Calculated properties

Sc2Sb2SeS3Te2, atomically thin sheet by DFT-PBEsol (remark: without LO-TO splitting) → highest-frequency Γ mode without LO–TO splitting 307 cm^-1